{"compound": "RbKAs2F12", "space_group": "P-1", "system": "Si substituting for As, 1 in 4", "method": "r2SCAN meta-GGA", "remark": "doubtful: it includes the strain energy of another functional's geometry", "substitution energy [eV]": -2.13}
{"compound": "sodium ferrite", "space_group": "C2/m", "system": "Ni at the Fe position, substituted fraction x = 1/8", "method": "r2SCAN meta-GGA", "remark": "doubtful: it includes the strain energy of another functional's geometry", "substitution energy [eV]": 1.81}
{"compound": "ordered Sn0.5Ge0.5S1.5Se0.5", "space_group": "C2/m", "system": "Cl at the S position (next to 1 Ge and 2 Sn), substituted fraction x = 1/12", "method": "r2SCAN+D3(BJ)+SOC", "remark": "doubtful: it includes the strain energy of another functional's geometry", "substitution energy [eV]": -0.82}
{"compound": "ZrMoN2", "space_group": "P3m1", "system": "Pb substituting for Zr, 1 in 9", "method": "PET-OMat-S (machine-learned potential)", "substitution energy [eV]": 4.51}
{"compound": "ordered Hf0.6Ti0.4N", "space_group": "C2/m", "system": "C at the N position (site 1 of 3), substituted fraction x = 1/15", "method": "DFT (PBE)", "substitution energy [eV]": 1.11}
{"compound": "NiAs-type NiBi", "space_group": "P63/mmc", "system": "As substituting for Bi, 1 in 16", "method": "DFT (PBE)", "remark": "doubtful: it includes the strain energy of another functional's geometry", "substitution energy [eV]": -0.18}
{"compound": "antimony sulfoiodide", "space_group": "Pnma", "system": "Se at the I position, substituted fraction x = 1/8", "method": "PET-OMat-S+D3(BJ) (machine-learned potential)", "substitution energy [eV]": 1.30}
{"compound": "Cd7HgSe6Te2", "space_group": "Amm2", "system": "Cl substituting for Se (site 4 of 4), 1 in 12", "method": "DFT (PBE)", "remark": "doubtful: it includes the strain energy of another functional's geometry", "substitution energy [eV]": 0.12}